Calculated properties

| Crystal | Space group | Case | Theory | Result |
|---|---|---|---|---|
| Pt4Pd3Al | C2/m | - | rMS-RPBEl | density of states within about 0.4 eV of the Fermi energy 0.917 states/eV per atom |
| FrPbSb | C2/m | Te substituting for Sb, 1 in 12 | r²SCAN+rVV10 | density of states within about 0.4 eV of the Fermi energy 0.174 states/eV per atom |
| Ru3Pt | P63/mmc | ruthenium-site manganese, 16.7% Mn substitution | r2SCAN | density of states within about 0.4 eV of the Fermi energy 0.914 states/eV per atom; electron spin polarization in an energy window around EF 16.64 %; net magnetic moment of the simulation cell (spin only) 1.825 Bohr magnetons; largest local magnetic moment (spin contribution) 3.602 Bohr magnetons |
| ordered PtS0.5SeTe0.5 | Pm | tellurium-site arsenic (site 2 of 2), substitution level 1/4 | rev-vdW-DF2 | density of states within about 0.4 eV of the Fermi energy 0.230 states/eV per atom |
| MnPd12Au3 | P4/mmm | - | r2SCAN | density of states within about 0.4 eV of the Fermi energy 1.011 states/eV per atom; largest local magnetic moment (spin contribution) 4.271 Bohr magnetons |
| TiV5Sb2 | P-4m2 | neutral hydrogen in an interstitial position, supercell size: 32 atoms | r2SCAN | density of states within about 0.4 eV of the Fermi energy 0.894 states/eV per atom |
| Cu5In | Cmmm | copper-site zinc (site 1 of 3), substitution level 1/30 | HSE06 | density of states within about 0.4 eV of the Fermi energy 0.241 states/eV per atom |
| Sc2InHf2N5 | C2/m | neutral oxygen in an interstitial position, supercell size: 30 atoms | r2SCAN | density of states within about 0.4 eV of the Fermi energy 0.188 states/eV per atom |
| V6Ge2P | P31m | neutral vanadium vacancy (13-fold site), supercell size: 27 atoms | MS0 | density of states within about 0.4 eV of the Fermi energy 0.815 states/eV per atom |
| Fe5Rh | P-3m1 | - | MS0 | density of states within about 0.4 eV of the Fermi energy 0.701 states/eV per atom; electron spin polarization in an energy window around EF 3.49 %; largest local magnetic moment (spin contribution) 2.778 Bohr magnetons |
| Y2BiO2 | I4/mmm | Hf substituting for Bi, 1 in 5 | r²SCAN+SOC | density of states within about 0.4 eV of the Fermi energy 0.238 states/eV per atom |
| La6SnO12 | R-3 | neutral O interstitial, 38-atom cell | r2SCAN | density of states within about 0.4 eV of the Fermi energy 0.815 states/eV per atom |
| YPd5Si | P4/mmm | - | AM05 | density of states within about 0.4 eV of the Fermi energy 0.179 states/eV per atom |
| ScCo4Zn | F-43m | neutral cobalt-on-scandium antisite defect, supercell size: 24 atoms | PBEsol | density of states within about 0.4 eV of the Fermi energy 1.184 states/eV per atom; electron spin polarization in an energy window around EF -57.99 %; net magnetic moment of the simulation cell (spin only) 22.42 Bohr magnetons; largest local magnetic moment (spin contribution) 1.802 Bohr magnetons |
| Zr3Hf3GeSi2 | P-62m | - | r2SCAN | density of states within about 0.4 eV of the Fermi energy 0.556 states/eV per atom |
| LaSnBi2 | P4/mmm | neutral native bismuth interstitial, supercell size: 32 atoms | optB88-vdW | density of states within about 0.4 eV of the Fermi energy 0.541 states/eV per atom |
| TaTi2WMo2 | P4/mmm | - | LDA | density of states within about 0.4 eV of the Fermi energy 1.309 states/eV per atom |
| TiCu2Al | Fm-3m | - | mBEEF | density of states within about 0.4 eV of the Fermi energy 0.418 states/eV per atom |
| Ag5ZnAs | P4/mmm | - | LDA | density of states within about 0.4 eV of the Fermi energy 0.326 states/eV per atom |
| Rh5Sn7 | I4mm | neutral rhodium vacancy (10-fold site), supercell size: 36 atoms | PBEsol | density of states within about 0.4 eV of the Fermi energy 0.435 states/eV per atom |
| ordered PdSe0.5S1.5 | P21 | neutral selenium vacancy, supercell size: 24 atoms | PBEsol | density of states within about 0.4 eV of the Fermi energy 0.264 states/eV per atom |
| TaWMo4RuIr | Pmm2 | - | LDA | density of states within about 0.4 eV of the Fermi energy 0.999 states/eV per atom; energy of mixing ΔE_mix (reference states: W2Mo4RuIr and Ta2Mo4RuIr, both in space group Pmmm) -5.148 meV/atom |
| CaTaAs2 | R-3m | arsenic-site phosphorus, substitution level 1/14 | HISS | density of states within about 0.4 eV of the Fermi energy 0.331 states/eV per atom |
| WP2 (tungsten diphosphide) | Cmc21 | tungsten-site lithium, substitution level 1/12 | PBEsol | density of states within about 0.4 eV of the Fermi energy 0.215 states/eV per atom |